Ti3CN2 (space group Immm) (+2.4% biaxial strain in the (010) plane, other dimensions held) was studied in DFT-PBEsol, where its density of states within about 0.2 eV of the Fermi level equals 0.374 states/eV per atom, its energy relative to the unstrained cell equals 22.73 meV/atom and its mean in-plane stress, positive in tension equals 15.15 GPa. Within HSE06@PBE, GeBi₂Sb₂Te₇ (space group P3m1) (+0.75% shear deformation between [11̄00] and [0001]) (remark: doubtful: the step to a band edge, which was taken from another method's bands, may not hold here) is found to have a calculated smallest direct gap of 0.462 eV. GeSi2 (space group P3m1) (-2% uniaxial strain along [0001]) was studied in r2SCANh, where its calculated band gap equals 1.01 eV. Ba₂HgB₂O₆ (space group R3̄m) (external pressure of 5 GPa) was studied in DFT-PBE, where its mean electron effective mass equals 0.40 electron masses. CdZnHg2Te4 (space group P-42m) (+3% uniaxial strain along [001], other dimensions held) was studied in CHGNet 0.3.0 (machine-learned potential) (remark: without LO-TO splitting), where its highest zone-center phonon frequency equals 127 cm⁻¹. Within DFT-PBE, Pb₇Sn (space group P3m1) is found to have a volume of 43.1 Å³ per atom. Within GLLB-SC, PbCd₅S₂Se₄ (space group Cm) (-1.5% [010] uniaxial strain) (remark: doubtful) is found to have a hole mass (harmonic mean over directions) of 0.976 m_e. InB4As5 (space group R3m) was studied in DFT-PBE (remark: doubtful: it includes the strain energy of another functional's geometry), where its formation energy equals 0.10 eV per atom. YSc₂AlN₄ (space group I4/mmm) (-2.4% [001] uniaxial strain) was studied in vdW-DF, where its calculated smallest direct gap equals 0.453 eV. ordered WS₁.₇₅Se₀.₂₅ (space group P3m1) (-3% [112̄0] uniaxial strain, lateral dimensions fixed) was studied in rev-vdW-DF2 (remark: doubtful), where its mean electron effective mass equals 0.53 electron masses. HfZrGe₂O₈ (space group Pmm2) was studied in HSE06@PBE, where its calculated band gap equals 2.41 eV. A sheet of BAs was studied in DFT-PBEsol, where its electron affinity equals 4.22 eV. Within PET-OMAD-S (machine-learned potential), ordered Hg₀.₅Zn₀.₅Te (space group R3m) (+1% (0001) biaxial strain) is found to have a volume of 31.6 Å³ per atom. Within GFN1-xTB (tight binding), AlB₅N₆ (space group P6̄2m) (+1.5% [11̄00] uniaxial strain) (remark: doubtful) is found to have a mean electron effective mass of 1.23 electron masses. Within SCAN, ZnSnS₂ (space group P4mm) (same cell size and shape as CdSnS₂) is found to have a density of states within about 0.2 eV of the Fermi level of 0.157 states/eV per atom and a mean Fermi velocity of 3.839 10⁵ m/s. Within DFT-PBE, Ba₃LaPb₂ (space group Immm) is found to have a calculated band gap of 0.00 eV.